DFT results

freestanding (101)-oriented tetragonal HfO2 (P42/nmc) thin film with a thickness of 6 cation layers, indexed on a 3.6 × 3.6 × 5.2 Å cell, bare, doped with 1 Zr for Hf per 45 Å² cell, dopants in the middle layers by PBEsol on r2SCAN+rVV10 geometries (remark: not checked against measurements; the doped film is only metastable) → solution energy (taking up monoclinic ZrO2 and giving off monoclinic HfO2) -0.052 eV per Zr, magnitude of the change on doping in the vacuum-level step 0.00 eV